Calculated properties

Formula	Space group	System	Method	Remark	Result
scission of AlH2Br* into AlH2* and Br* on γ-TiAl(110) terminated by Al	-	-	harmonic transition-state theory on rev-vdW-DF2	this method missed its lab check on barriers	300 °C reverse rate constant per site at unit coverages, log10(k/s⁻¹) 11.6; log10 of the reaction probability per incident gas molecule at 300 °C 0.0
gaseous Ga2Cl4H2 in the saturated vapor over solid Ga2Cl4H2	-	crystalline molecular solid, C2/c symmetry, primitive-cell Z = 2	r2SCAN+rVV10//rev-vdW-DF2	the same calculation in rev-vdW-DF2 missed its lab check on differences between like compounds; melting and decomposition are ignored; a very soft mode may overstate the entropy and pressure	gas-phase mole fraction at the 1 Torr saturation temperature 1
bare Mo(110) surface	-	surface Mo atom (bonded to H and 10 Mo, and to Si of the adsorbate; level with the adsorbate-free surface's top heavy atom; one of 3 alike) beside the adsorbed product of the step SiH2* → SiH* + H* (earlier: SiH4 dissociates at its bond to H, then the fragment gives H to the face), adsorption density 0.89 nm⁻²	r2SCAN ΔSCF on r2SCAN+rVV10 geometries	its lab check passed, but had no case like this; the product may have lower forms	binding energy of the Mo 3d5/2 photoemission line (zero at the Fermi level, calibrated using one measured line) 227.69 eV; EB(Mo 3d5/2) − EB(substrate Mo 3d5/2) -0.20 eV; initial-state component of the Mo 3d5/2 binding energy shift with respect to the substrate line -0.16 eV; screening component of the substrate-referenced molybdenum 3d5/2 binding-energy shift -0.04 eV
cubic boron arsenide	F-43m	lanthanum substitutional on boron, Δμi = 0 for all elements, relative to the elemental phases	r2SCAN with HSE06 band edges	not converged with the cell's size; not checked against measurements	ΔHf (EF = E_VBM + Eg/2) 5.25 eV; thermodynamically stable charge state at EF = E_VBM + Eg/2 0.00 e
gas-phase reaction B(CF3)Cl2 → BCl2 + CF3	-	-	ωB97M(2)//PBE0-D3(BJ)	not checked against measurements	bond strength as the dissociation enthalpy at T = 298 K 423.4 kJ/mol
gas-phase dissociative electron attachment e⁻ + Zr(vinyl)Cl3 → ZrCl3⁻ + C2H3	-	-	B2GP-PLYP-D3(BJ)//ωB97X-D3(BJ)	not checked against measurements; a ground state's spin is unsure; spin-contaminated	thermochemical threshold Eth(0 K) 2.16 eV
t-HfO2 (110) slab in vacuum (P42/nmc, 6 cation layers)	-	orientation given for a 3.6 × 3.6 × 5.2 Å bulk cell, each surface carrying 3 adsorbed H2O per 26 Å²	r2SCAN+rVV10	not checked against measurements; some molecules are loosely bound and turn easily; sensitive to the arrangement of H; the k-mesh can miss a band edge	E_vac − E_CBM(bulk) averaged over both faces 0.90 eV
a-InGaZnO (In:Ga:Zn = 2:2:1)	-	O atom (neighbours Zn at 1.91 Å (which has 4 O), Ga at 1.95 Å (6 O), Ga at 1.97 Å (4 O); 2.42 Å from the defect) at interstitial H (charge -1; as H on metal; nearest metals In at 1.8 Å, Ga at 1.9 Å, Zn at 3.3 Å, In at 3.4 Å and In at 3.4 Å)	DFT (r2SCAN)	not checked against measurements; a learned potential made the glass; usually not the lowest form at this charge; includes a lasting rearrangement of the glass; without the cell's charged background, about 0.2 eV higher per unit of positive charge; with the core hole its sign may differ	initial-state O 1s core-level binding energy shift relative to the O average in the defect-free film -0.43 eV; initial-state ΔBE(O 1s) vs. the same atom without the defect -0.59 eV
A15 Nb3Al	Pm-3n	-	LAK	not checked against measurements; the lattice has imaginary phonons at 295 K in one or more functionals	SF, summed over both spins 41.4 Å⁻²; vF (Fermi-surface average) 3.00 ×10⁵ m/s; g(EF), electronic density of states per atom at the Fermi level 1.76 states/(eV atom)
gaseous MoHF2⁻	-	quintet, anion of: difluorohydridomolybdenum	ωB97X-D3(BJ)	-	zero-point energy EZP 0.201 eV
bare wurtzite ZnO(10-10)	-	C atom (in C6H18HfN3; bonded to 3 H and N; one of 6 alike) of the adsorbed product of the step Hf(NMe2)4 → Hf(NMe2)3* + NMe2*, coverage 0.75 per nm²	r2SCAN on r2SCAN+rVV10 geometries	the product may have lower forms	initial-state Bader charge of C (no core hole) 0.41 e; final-state partial charge on C from Bader analysis, including the charge of the core hole -0.75 e; change in adsorbate Bader electron population from the ground state to the core-hole state (overestimates electron transfer) 0.21; peak-to-peak variation of the initial-state carbon 1s shift among like atoms 0.74 eV
neutral Ru atom interacting with a neutral Ba atom in vacuum	-	lowest electronic state found, head-on collision, vs. center-of-mass energy	scalar-relativistic CCSD(T)	not checked against measurements; less sure, as one determinant describes the pair poorly	closest-approach distance at 1000 eV 0.719 Å
β-Si3N4(0001) (6.0 OH/nm², 6.0 NH/nm²)	-	ordered monolayer of the silanetriol C2H8O3Si (O-H* + R-Si(OH)3 → O-Si(OH)2R* + H2O, R = ethyl)	optB88-vdW on rev-vdW-DF2 geometries	this kind of calculation missed its lab check; the silanes aren't cross-linked	surface density that minimises the energy per molecule, of the two values 2 and 4 2.00 molecules/nm²
first intermediate in the aqueous cleavage of the Si-O bond of Si(OSiH3)(OH)2-OSiH3 (a cluster model of SiO2) by HF with H3PO4	-	3 further explicit waters, etchant at 1 mol/L, its parts already together, associative path; at this point: adduct	B3LYP-D4/C-PCM	-	r(Si–O_leaving) 1.786 Å; interatomic distance between Si and F in the new bond 1.751 Å; new bond–leaving group bond angle 179 degrees
Al3Li	Pm-3m	Al on Li's site paired with one Li vacancy	r2SCAN + transition-state theory with r2SCAN vibrations	this method missed its lab check on diffusion in compounds	log10 Dd (Dd in cm²/s, diffusivity of the defect itself, T = 300 °C) -13.1
gaseous WCl5(NHMe)	-	name: pentachloro(methylamido)tungsten	ωB97M-V//ωB97X-D3(BJ)	the ion is at best metastable	energy of the optimised cation relative to the vertically ionised molecule -1.03 eV
atomic Co on single-layer graphene (isolated adatom)	-	-	r2SCAN+rVV10	this method missed its lab check on metal adatoms; functionals disagree on its spin	adsorption energy relative to the free atom (negative = bound) -0.811 eV
wurtzite GaN with Ca on 16.7% of the cation sites and Ti on 16.7% of the cation sites	-	(0001) film at 0% biaxial strain, one quasi-random Ga32Ca8Ti8N48 cell	r2SCAN+rVV10	-	ρ 5.048 g/cm^3; effective polar phonon wavenumber perpendicular to c 506 cm^-1; effective polar phonon frequency parallel to c 450 cm^-1
polar orthorhombic (Pca21) ZrO2 with Er on 6.25% of the cation sites and compensating vacancies on 1.56% of the O sites	-	single-domain (111) epitaxial film at +2% in-plane biaxial strain, single Zr30Er2O63 SQS, 1 ∥ long axis, 3 ∥ polarization defined relative to the fluorite phase	DFT (LDA)	not checked against measurements	stiffness matrix element C44 74 GPa; stiffness matrix element C55 60 GPa; stiffness matrix element C66 94 GPa
α-Ga2O3	R-3c	interstitial Co, in the growth that favours it most, with chemical potentials relative to the elements of 0 eV for Co	r2SCAN with HSE06 band edges	a lower state may be missing; not checked against measurements	formation energy in the +2 charge state with the Fermi level at the valence band maximum -3.48 eV; formation energy in the +1 charge state with the Fermi level at the valence band maximum -0.12 eV
gaseous GaH3(PH3)	-	name: trihydrido(phosphine)gallium	binary-encounter-Bethe (BEB) theory on Hartree-Fock orbitals with an ωB97M-V threshold	not checked against measurements	total electron-impact ionization cross section Q_ion(100 eV) 8.59 Å²; total electron-impact ionization cross section Q_ion(200 eV) 6.63 Å²; total electron-impact ionization cross section Q_ion(500 eV) 3.93 Å²; total electron-impact ionization cross section Q_ion(1000 eV) 2.44 Å²
bare Cu(111)	-	reaction Hf(OtBu)4 → C16H35HfO4* + H* (by C-H scission; Hf(OtBu)4 = tetrakis(tert-butoxo)hafnium) at a full inhibitor layer of ethanol (bound by EtOH → C2H5O* + ½ H2; 4.7 per nm²), less one molecule per cell,, 1.48 nm² cell, gas at 10 Pa	transition-state theory on optB88-vdW//r2SCAN+rVV10	not checked against measurements; assumes that the H is carried off; the inhibitors move aside, over an unknown barrier; with estimated vibrations	log10 of the site-normalised net rate (s⁻¹) at 150 °C, parallel reactions not considered -10.5; log10 of the site-normalised net rate (s⁻¹) at 250 °C, parallel reactions not considered -9.6; log10 of the site-normalised net rate (s⁻¹) at 350 °C, parallel reactions not considered -8.9
CFCO* → CF* + CO* on Ru(0001)	-	-	harmonic transition-state theory on rev-vdW-DF2	this method missed its lab check on barriers	log10 of the forward rate constant in s⁻¹ at 200 °C 10.7; log10 of the forward rate constant in s⁻¹ at 300 °C 11.2; log10 of the forward rate constant in s⁻¹ at 400 °C 11.5; 300 °C reverse rate constant per site at unit coverages, log10(k/s⁻¹) -1.0
removal of one bromine atom from an isolated NbOBr3 molecule to leave NbOBr2	-	-	B2GP-PLYP-D3(BJ)//ωB97X-D3(BJ)	not checked against measurements	dissociation energy at 0 K 3.96 eV
the gas-phase reaction [BMe2Br]2 → 2 BMe2Br	-	-	CCSD(T)//PBE0-D3(BJ)	not checked against measurements; the dimer is a loose pair	heat of dissociation at 298 K 15.1 kJ/mol
the reaction Ni(acac)2(g) + 2 SiH3N(CH3)2(g) → NiSi2(s) + 2 CH3NCH2(g) + 3 C2H2(g) + 4 CO(g) + 8 H2(g)	-	acac: acetylacetonate	rev-vdW-DF2	this method missed its lab check, putting depositions too far uphill	E_elec(products) − E_elec(reactants) 14.90 eV; ΔG at 200 °C with each gas at 1 bar 3.70 eV; ΔG at 300 °C with each gas at 1 bar 1.75 eV; ΔG at 400 °C with each gas at 1 bar -0.20 eV
N2 adsorbed on Rh(111) precovered with 11.9 F per nm²	-	1.01 nm² cell	optB88-vdW//rev-vdW-DF2	the same calculation in rev-vdW-DF2 missed its lab check on clean surfaces	ΔE_ads (negative for stable adsorption) -0.52 eV; change in adsorbate binding energy from the clean surface (positive = weakened, negative = strengthened) 0.11 eV
ZrO2:(Y,F) in the polar Pca2₁ phase, 6.25% cation-site Y and 3.12% anion-site F	-	zero stress, one Zr30Y2O62F2 SQS supercell, coherent switching path through the t-phase	DFT (r2SCAN)	the same calculation in r2SCAN+rVV10 missed its lab check; real films switch at far lower fields	ideal coercive field from the steepest point of the switching energy profile, forward 9.5 MV/cm; homogeneous-switching coercive field from the path's steepest slope, backward 8.6 MV/cm
GaN(0001) slab with its topmost Ga atoms present as 75% Ga–NH2 and 25% Ga–NH3	-	band of the N-H stretch of hydrogen-bonded NH3 bonded to Ga (the 3rd highest in wavenumber of 3 such; 3 modes per cell), computational cell 1.0 nm² in area	DFT (PBEsol)	not checked against measurements; the slab has an unscreened polarization field	surface-normal component of the infrared intensity per cell 1.6 km/mol
P21/c monoclinic phase of Hf0.5Zr0.5O2 with Y dopants at 6.25% of cation sites and charge-neutralizing O vacancies at 1.56% of sites	-	Hf15Zr15Y2O63 SQS supercell, one configuration, matched to the polar phase's (001) plane at -3% biaxial strain, own lowest-energy orientation	DFT (PBEsol)	not checked against measurements	tr(ε^S)/3 (static, relative) 17.9; static permittivity normal to the film at fixed strain, with its long axis along the film's normal and its twofold axis in the film's plane 15.7; tr(ε∞)/3 5.08; minimum principal value of the static relative permittivity tensor at fixed strain 15.5; intermediate principal value of the clamped static dielectric tensor 18.6; maximum principal static dielectric constant, strain-clamped 19.7
a-InGaZnO (In:Ga:Zn = 1:4:1)	-	Ga atom (bonded to 4 O; 3.90 Å from the defect) (the lower in shift of 2 such) at an O vacancy holding one H (charge -1; as H on metal; the missing O was bonded to 3 Ga; nearest metals Ga at 1.5 Å, Ga at 1.6 Å, Ga at 2.1 Å, Ga at 2.7 Å and Ga at 3.4 Å)	DFT (r2SCAN)	not checked against measurements; a learned potential made the glass; metals trap two of the electrons, and in HSE06 such forms are almost never as stable as charge +1; without the cell's charged background, about 0.2 eV higher per unit of positive charge; with the core hole its sign may differ	initial-state Ga 1s core-level binding energy shift relative to the Ga average in the defect-free film -0.08 eV; initial-state ΔBE(Ga 1s) vs. the same atom without the defect 0.02 eV
rutile TiO2 codoped with 2 Sc_Ti and 2 F_O per 8 f.u.	-	stress-free P1 phase, most stable arrangement tested, ideal rutile frame with a ≤ b, single-domain state at fixed strain and 0 K	DFT (PBEsol)	the same calculation in r2SCAN+rVV10 missed its lab check; the cell is polar, so this may be a frozen ferroelectric's response; undoped rutile TiO2 comes out much too soft	effective k value along a over ±1 MV/cm 76.7; field-induced polarization along a at 1 MV/cm (stiffer sense) 6.44 μC cm⁻²; stored energy density at 1 MV/cm along a (stiffer field polarity) 3.17 J/cm³; induced polarization along the a axis at 1 MV/cm for the softer field polarity 6.96 μC cm⁻²; energy storage density at 1 MV/cm along the a axis, in the softer sense 3.54 J/cm³